DFT results

Calculations on SnV6O12 (R-3) with r²SCAN+U yield a mean Sn Bader volume of 9.6 Å3, a mean V Bader volume of 7.7 Å3 and a mean O Bader volume of 11.2 Å3.

Calculations on hexagonal Co2 Ga3 Hf1 (P6/mmm) with r²SCAN yield a ΔEf of -0.28 eV atom⁻¹.

With r²SCAN, we obtain for Hf9Mo4P (P63/mmc) a P-site Vzz of -2.99 ×10²¹ V/m² and a P quadrupolar asymmetry parameter ηQ of 0.00.

With r²SCAN, we obtain for Ta4CoNi (P4/mcc) a mean Ta Bader volume of 16.0 Å3, a mean Co Bader volume of 14.0 Å3 and a mean Ni Bader volume of 14.3 Å3.

With r²SCAN, we obtain for orthorhombic Ba1 Ni1 Sr2 (Pnna) a ΔEf of 0.05 eV atom⁻¹.

With r²SCAN+U, we obtain for monoclinic Ac1 Ba2 Mo1 O6 (P2_1/c) a Curie transition temperature of 5.6 K, a T_MFA of 9.8 K, a ΘCW of 9.8 K and a magnon bandwidth of 17 meV.

With r²SCAN, we obtain for triclinic Cl2 Cu9 O18 V4 (P-1) a ΔEf of -1.51 eV atom⁻¹.

Calculations on monoclinic Ag4 Cl7 Cu1 (Cm) with r²SCAN+U+rVV10 yield a PDOS(EF) of silver 4d orbitals per eV per atom of Ag of 0.64, a PDOS(EF) of copper 3d orbitals per eV per atom of Cu of 0.15 and a PDOS(EF) of chlorine 3p orbitals per eV per atom of Cl of 0.49.

Calculations on orthorhombic Al2 C1 O1 (Pna2_1) with r²SCAN yield a C-site Vzz of -0.40 ×10²¹ V/m², a C quadrupolar asymmetry parameter ηQ of 0.22, an O-site Vzz of 0.58 ×10²¹ V/m², an O quadrupolar asymmetry parameter ηQ of 0.39, an O quadrupolar coupling magnitude of 0.360 MHz and a highest nuclear quadrupole resonance frequency of oxygen of 0.105 MHz.

Calculations on orthorhombic Nb1 O5 Pa1 (P222_1) with r²SCAN yield a Pa-site Vzz of -11.9 ×10²¹ V/m², a Pa quadrupolar asymmetry parameter ηQ of 0.47, a Nb-site Vzz of -5.56 ×10²¹ V/m², a Nb quadrupolar asymmetry parameter ηQ of 0.22, a Nb quadrupolar coupling magnitude of 43.0 MHz and a highest nuclear quadrupole resonance frequency of niobium of 7.14 MHz.

With r²SCAN+rVV10, we obtain for monoclinic Br6 Np1 Pu1 (C2/m) a minimum Pu–Br interatomic distance of 2.87 Å and a minimum Np–Br interatomic distance of 2.88 Å.

With r²SCAN, we obtain for tetragonal Al4 Co1 Rh5 (P4/mmm) a magnetic moment of 0.30 μ_B/atom.

Calculations on FePdPt4P (P4/mmm) with r²SCAN yield a minimum Pt–P interatomic distance of 2.43 Å, a minimum Fe–Pt interatomic distance of 2.76 Å and a minimum Pd–Pt interatomic distance of 2.76 Å.

With HSE06, we obtain for monoclinic Ba2 Cu2 Pu1 Se5 (C2/m) a computed band gap of 0.21 eV.

With r²SCAN+rVV10, we obtain for Cr(C3H6O)2(SCN)2 (P-1) a rigidity modulus of 5.5 GPa, a Young's modulus E of 14.4 GPa, a negative ratio of transverse to axial strain of 0.31, a crystallographic density Dx of 1.56 g cm⁻³, a bulk modulus −V(∂P/∂V) of 12.2 GPa and a universal elastic anisotropy index of 2.6.

Calculations on tetragonal Ru1 Ti5 Zn4 (P4/mmm) with r²SCAN yield a Ru-site Vzz of -1.32 ×10²¹ V/m², a Ru quadrupolar asymmetry parameter ηQ of 0.00, a Ru quadrupolar coupling magnitude of 14.7 MHz and a highest nuclear quadrupole resonance frequency of ruthenium of 4.41 MHz.